When BiMg2O4 (Fd-3m) is calculated with r²SCAN, the shear modulus G is 43 GPa and the E is 117 GPa. When K3GdBr6 (C2) is calculated with r2SCAN+rVV10, the shear modulus G is 5 GPa and the E is 13 GPa.